DFT-LDA run on Zr5SnGe2 (Fmmm, #69), Sb atom occupying a Ge lattice site, on 1 of 8 sublattice sites finished: density of states within about 0.4 eV of the Fermi level = 0.966 states/eV per atom
DFT (PBEsol) run on RhCo3Ni2 (P3m1, #156) finished: density of states within about 0.2 eV of the Fermi level = 1.202 states/eV per atom, spin polarisation near the Fermi level = -44.47 %, shear modulus (Hill average) = 110.3 GPa, Young's modulus (Hill average) = 287.2 GPa, elastic constant C11 = 409.2 GPa, elastic constant C12 = 177.7 GPa
r2SCAN meta-GGA run on cesium diuranate (Cs2U2O7) (C2/m, #12), neutral U vacancy, relative to the pure elements, supercell of 33 atoms (remark: doubtful: it includes the strain energy of another functional's geometry) finished: formation energy = 15.9 eV
DFT (PBEsol) run on nickel stannate (NiSnO3) (R-3, #148), (0001) slab, 9.2-Å-thick slab finished: largest spin moment on one atom = 1.501 μB
DFT (PBEsol) run on YRhGa (Pnma) finished: density of states within about 0.4 eV of the Fermi level = 0.585 states/eV per atom
DFT-LDA run on PdNb2S6 (C2/m, #12), neutral Nb vacancy, 27-atom simulation cell finished: density of states within about 0.4 eV of the Fermi level = 0.271 states/eV per atom
HSE06 hybrid DFT run on BaRu2BP (I4mm), neutral O interstitial, 25-atom cell, from the pure elements (remark: doubtful: it includes the strain energy of another functional's geometry) finished: formation energy = -3.5 eV
DFT (PBEsol) run on Y2GaTe (R-3m, #166), Lu atom occupying an Y lattice site, on 1 of 14 sublattice sites finished: density of states within about 0.4 eV of the Fermi level = 0.451 states/eV per atom
vdW-DF3-opt1 run on La2Au4Ag3, film, in (001) orientation,, ca. 7 Å thick, in the ordered crystal's own setting, outermost Au sites occupied by Cu finished: work function = 3.7 eV
r2SCAN meta-GGA run on RuNiCu4Al6 (P4mm, #99) finished: lattice constant a = 2.999 Å, lattice constant c = 17.09 Å
DFT (PBEsol) run on Y4NbN5 (I4) finished: elastic constant C33 = 250.7 GPa, elastic constant C44 = 124.2 GPa, Poisson's ratio (Hill average) = 0.191, longitudinal speed of sound in a polycrystal = 7.272 km/s, transverse speed of sound in a polycrystal = 4.496 km/s, elastic Debye temperature = 622.8 K
HSE06 hybrid DFT run on PbSe2 (Pa-3), (110) surface, 5.1 Å film (remark: doubtful: it includes the strain energy of another functional's geometry) finished: surface energy = 0.2 J/m²
r2SCAN meta-GGA run on Y2AgNi3Ge4 (C222, #21) finished: density of states within about 0.4 eV of the Fermi level = 0.438 states/eV per atom
r2SCAN meta-GGA run on Zr4InN2 (Cmcm), neutral Zr vacancy (3-fold site), 28-atom cell, from the pure elements finished: formation energy = 2.1 eV
r2SCAN meta-GGA run on SnGe2C2Si7 (Cm, #8) (remark: doubtful: it includes the strain energy of another functional's geometry) finished: formation energy = 0.3 eV per atom
DFT (PBEsol) run on TiTaNbIr (F-43m, #216) finished: lowest optical phonon at the zone centre (negative if imaginary) = 157.2 cm⁻¹
GAM run on Ca4IrZn (C2/c), (001) surface, 11.0 Å film finished: theoretical band gap = 0.0 eV
rVV10 run on AgNCO (P2_1/m, #11), Ta atom occupying an Ag lattice site, on 1 of 8 sublattice sites finished: substitution energy = 2.1 eV
r2SCAN meta-GGA run on Hg2PCl2 (C2/m), Cu substituting for Hg (next to 1 Cl and 1 P), 1 in 12 finished: substitution energy = 0.7 eV
HSE06 hybrid DFT run on Sr4IrRuO8 (Cmmm, #65) (remark: doubtful: it includes the strain energy of another functional's geometry) finished: energy of mixing from Sr2RuO4 and Sr2IrO4 in the I4/mmm structure = -66.54 meV/atom
PBEsol+DMFT run on MoFePtNi (I-4m2), (100) surface, 3.6 Å film finished: largest lasting moment of a d shell in the paramagnet = 2.514 μB, largest instantaneous moment of a d shell = 2.767 μB
DFT (PBEsol) run on Zr5TaSb2 (C2/c, #15), neutral Ta-on-Zr antisite (6-fold site), 32-atom simulation cell finished: density of states within about 0.4 eV of the Fermi level = 0.820 states/eV per atom
DFT (PBEsol) run on HfZrSbAs (P-6m2), (11-20) surface, 5.8 Å film finished: surface energy = 1.6 J/m²
WC run on RhAl8 (I4/mmm, #139), (100) slab, 12.6-Å-thick slab finished: work function = 3.8 eV
HSEsol run on PtSTe (Pm, #6), Se atom occupying a S lattice site (site 3 of 4), on 1 of 16 sublattice sites finished: density of states within about 0.4 eV of the Fermi level = 0.217 states/eV per atom
MACE-MPA-0 (machine-learned potential) run on Cs4Se2TeS3 (P1, #1) finished: formation energy = -0.8 eV per atom
HSE06 hybrid DFT run on ZrIr2Si (Cmcm, #63), (001) slab, 3.4-Å-thick slab finished: work function = 4.0 eV
DFT-LDA run on Ni3Cu3S8 (R-3m, #166) finished: density of states within about 0.4 eV of the Fermi level = 0.669 states/eV per atom
r²SCANh run on NaGaTe2 (I-42d, #122) finished: theoretical widest gap near the Fermi level = 2.469 eV, theoretical gap between filled and empty levels = 2.469 eV
r2SCAN meta-GGA run on TaCo3 (I4/mmm, #139), (100) slab, 9.0-Å-thick slab (remark: doubtful) finished: surface energy = 2.4 J/m²
r2SCAN meta-GGA run on In3Al2PSb4 (Cm, #8), Ga atom occupying an In lattice site (site 2 of 3), on 1 of 9 sublattice sites finished: lattice constant a = 14.61 Å, lattice constant b = 4.399 Å, lattice constant c = 10.76 Å, mean distance from the doped site to its 4 nearest neighbours = 2.660 Å, change in volume per atom = -1.317 %
SevenNet-0 (machine-learned potential) run on CaAu5GaGe (Imm2, #44) (remark: doubtful: the cell and its end members may not have kept one structure) finished: energy of mixing from CaAu5Ga2 and CaAu5Ge2 in the Immm structure = -1.093 meV/atom